{"compound": "amorphous InGaZnO4 of low density (5.53 g/cm³)", "system": "O atom (neighbours Ga at 2.00 Å (which has 5 O), In at 2.11 Å (4 O), Zn at 2.14 Å (4 O), In at 2.26 Å (5 O); 2.76 Å from the defect) at an O vacancy (charge +2; the missing O was bonded to 2 In, 1 Ga and 1 Zn; nearest metals Ga at 2.0 Å, Zn at 2.0 Å, In at 2.2 Å, In at 2.7 Å and In at 2.8 Å)", "method": "r2SCAN meta-GGA", "remark": "not checked against measurements; a learned potential made the glass; without the cell's charged background, about 0.2 eV higher per unit of positive charge; with the core hole its sign may differ", "O 1s binding energy shift in the initial-state approximation, relative to the O mean in the pristine film [eV]": 0.78, "change in the atom's initial-state O 1s binding energy on introducing the defect [eV]": 1.06}